First-principles data

With HSE06, we obtain for Ta substituting for Ti in Ti4O5 (I4/m) (6.25% Ta) an average DOS within approximately ±0.4 eV of the Fermi level of 0.234 states/eV per atom.
With LDA, we obtain for perovskite CaMoO3 an average DOS within approximately ±0.4 eV of the Fermi level of 0.514 states/eV per atom.
With PBEsol, we obtain for a neutral Sn interstitial in Sr5Pd2Sn (Fmmm) (32-atom cell) (remark: doubtful: a label or description may not fit the structure that was computed) an average DOS within approximately ±0.4 eV of the Fermi level of 0.551 states/eV per atom.
Calculations on Y4N3 (I4/mmm) with TPSS yield an average DOS within approximately ±0.4 eV of the Fermi level of 0.357 states/eV per atom.
Calculations on a Ga substitutional on Ge (site 7 of 7) in Ge7Si5C2 (R3m) (1 in 21) with LDA yield an average DOS within approximately ±0.4 eV of the Fermi level of 0.100 states/eV per atom.
With HLE17, we obtain for NbMo8 (I4/mmm) an average DOS within approximately ±0.4 eV of the Fermi level of 0.740 states/eV per atom.
Calculations on Al5N2PAs2 (Imm2) with optB88-vdW yield an average DOS within approximately ±0.4 eV of the Fermi level of 0.036 states/eV per atom.
Calculations on a Mg substitutional on Ti (site 2 of 2) in Ti4InC2P (P-6m2) (1 in 16) with HSE06 yield an average DOS within approximately ±0.4 eV of the Fermi level of 0.361 states/eV per atom.
Calculations on Sr7Ca3 (C2/m) with r2SCAN yield an average DOS within approximately ±0.4 eV of the Fermi level of 1.166 states/eV per atom.
Calculations on Sr3Ca5 (Cmmm) with TM yield an average DOS within approximately ±0.4 eV of the Fermi level of 1.222 states/eV per atom.
Calculations on a neutral S vacancy (site 5 of 10) in Nb4MoS10 (R3m) (45-atom cell) with r²SCAN+D3(BJ)-ATM yield an average DOS within approximately ±0.4 eV of the Fermi level of 0.524 states/eV per atom.
Calculations on B substituting for N (site 2 of 2) in Ta2N (P-31m) (1 in 9) with r2SCAN yield an average DOS within approximately ±0.4 eV of the Fermi level of 0.296 states/eV per atom.
With PBEsol, we obtain for a neutral Te vacancy (5-fold site) in Sn2GeTe4 (P-1) (35-atom cell) an average DOS within approximately ±0.4 eV of the Fermi level of 0.388 states/eV per atom.
Calculations on an In substitutional on Sn in Pd2Sn (Pnma) (1 in 8) with LDA yield an average DOS within approximately ±0.4 eV of the Fermi level of 0.344 states/eV per atom.
Calculations on a neutral Au-on-Ta antisite in TaAu4 (C2/m) (30-atom cell) with HSE06 yield an average DOS within approximately ±0.4 eV of the Fermi level of 0.384 states/eV per atom.
With LDA, we obtain for W5Mo7 (C2/m) (remark: doubtful) an average DOS within approximately ±0.4 eV of the Fermi level of 0.560 states/eV per atom.
With r2SCAN, we obtain for a P substitutional on Te in La2AsTe (R3m) (1 in 13) an average DOS within approximately ±0.4 eV of the Fermi level of 0.509 states/eV per atom.
Calculations on a neutral In vacancy (site 2 of 5) in In5Ga2Te5Se2 (P1) (42-atom cell) with HSE06 yield an average DOS within approximately ±0.4 eV of the Fermi level of 0.317 states/eV per atom.
With HSE06, we obtain for an Ir substitutional on Pd (10-fold site) in Ti3Co2Pd2As4 (Pm) (1 in 6) an average DOS within approximately ±0.4 eV of the Fermi level of 0.348 states/eV per atom.
Calculations on Ta2W3 (P4/mmm) with PBEsol yield an average DOS within approximately ±0.4 eV of the Fermi level of 0.572 states/eV per atom.
Calculations on Pd substituting for Au in AuCu (Pmma) (1 in 16) with SG4 yield an average DOS within approximately ±0.4 eV of the Fermi level of 0.290 states/eV per atom.
With rMS-RPBEl, we obtain for La2PdPtGa4Al8 (I4/mmm) (remark: doubtful: the cell isn't fully relaxed) an average DOS within approximately ±0.4 eV of the Fermi level of 0.221 states/eV per atom and an energy relative to the composition-weighted average of LaPdGa2Al4 and LaPtGa2Al4 in their P4/mmm forms of 1.611 meV/atom.
Calculations on a neutral Ti-on-Cu antisite in Heusler TiCu2In (Fm-3m) (32-atom cell) with r2SCAN yield an average DOS within approximately ±0.4 eV of the Fermi level of 0.545 states/eV per atom.
Calculations on Ca2PdCuP2 (P-6m2) with r2SCAN (remark: doubtful) yield an average DOS within approximately ±0.4 eV of the Fermi level of 0.238 states/eV per atom.
Calculations on Ba2Rh3IrSn4 (P-4m2) with r2SCAN yield an average DOS within approximately ±0.4 eV of the Fermi level of 0.589 states/eV per atom.
Calculations on Na substituting for Sn in MnCo2Sn (Fm-3m) (1 in 8) with SOGGA yield an average DOS within approximately ±0.4 eV of the Fermi level of 0.669 states/eV per atom, a spin polarization ratio near the Fermi energy of 32.12 %, a net spin magnetization integrated over the cell of 37.73 Bohr magnetons and a largest single-site spin moment (m_max) of 3.102 Bohr magnetons.
Calculations on a C substitutional on B in Mg2Rh5AlB2 (P4/mbm) (1 in 8) with BEEF-vdW yield an average DOS within approximately ±0.4 eV of the Fermi level of 0.272 states/eV per atom.
Calculations on a S substitutional on O in Ba2TiMoO6 (I4/mmm) (1 in 18) with PBEsol yield an average DOS within approximately ±0.4 eV of the Fermi level of 0.339 states/eV per atom.
With N12, we obtain for Hf2ZrN (Cmmm) an average DOS within approximately ±0.4 eV of the Fermi level of 0.530 states/eV per atom.
With PBEsol, we obtain for a neutral B interstitial defect in YRhAu2 (P4/mmm) (32-atom cell) (remark: doubtful) an average DOS within approximately ±0.4 eV of the Fermi level of 0.351 states/eV per atom.
Calculations on a Sn substitutional on In in Pd3Cu3In2 (Pmmm) (1 in 8) with HSE06 yield an average DOS within approximately ±0.4 eV of the Fermi level of 0.277 states/eV per atom.
Calculations on Ag2Al (P-62m) with r²SCAN+SOC yield an average DOS within approximately ±0.4 eV of the Fermi level of 0.253 states/eV per atom.